Calculated properties

Task: estimate the DFT-PBEsol result for tetragonal AgCuIn$_{4}$ (space group I422, #97).
Answer: E$_{f}$ 0.0 eV/atom

Q: What does DFT (r2SCAN) give for PbHfLaNaO6 (space group F-43m)?
A: The E$_{f}$ is -2.6 eV/atom.

Task: estimate the DFT-PBEsol result for rhombohedral Bi$_{2}$ScFeO$_{6}$ (space group R3, #146).
Answer: E$_{f}$ -1.8 eV/atom

Task: estimate the DFT-PBE result for tetragonal YReSi (space group P4/nmm, #129).
Answer: E$_{f}$ -0.5 eV/atom

Task: estimate the DFT-PBEsol result for tetragonal Li$_{2}$MnF$_{6}$ (lithium hexafluoromanganate(IV)) (space group P4$_{2}$/mnm, #136).
Answer: E$_{f}$ -2.7 eV/atom

Task: estimate the DFT-PBE result for Li2PdBr4 (space group P4/mmm).
Answer: E$_{f}$ -1.0 eV/atom

Q: What does PBE+U give for Au2Zr2MnF14 (space group C2/m)?
A: The E$_{f}$ is -3.0 eV/atom.

Q: What does PET-OMAD-S (machine-learned potential) give for tetragonal CaPbSe$_{2}$ (space group P4/mmm, #123)?
A: The E$_{f}$ is -1.3 eV/atom.

Q: What does SevenNet-l3i5 (machine-learned potential) give for monoclinic ordered Ba$_{0.5}$Ca$_{0.5}$HfO$_{3}$ (space group Pm, #6)?
A: The E$_{f}$ is -3.3 eV/atom.

Q: What does DFT-PBEsol give for Ta2CS (space group R-3m)?
A: The E$_{f}$ is -0.8 eV/atom.

Q: What does DFT-PBE give for monoclinic ordered CdS$_{0.25}$Se$_{0.25}$Te$_{0.5}$ (space group P2/m, #10)?
A: The E$_{f}$ is -0.4 eV/atom.

Task: estimate the rev-vdW-DF2 result for monoclinic HfPtS$_{4}$ (space group P2/m, #10).
Answer: E$_{f}$ -1.0 eV/atom

Q: What does DFT-PBEsol give for a two-dimensional crystal of AlSe (aluminum monoselenide)?
A: The E$_{f}$ is -0.7 eV/atom.

Q: What does DFT-PBE give for Fe3SSe2 (space group P-6m2)?
A: The E$_{f}$ is -0.1 eV/atom.

Task: estimate the PBE+U result for monoclinic Ca$_{2}$Fe$_{2}$SiO$_{7}$ (space group P2$_{1}$, #4).
Answer: E$_{f}$ -2.7 eV/atom

Q: What does MACE-MPA-0+D3(BJ) (machine-learned potential) give for CO2 (space group Ima2)?
A: The E$_{f}$ is -1.0 eV/atom.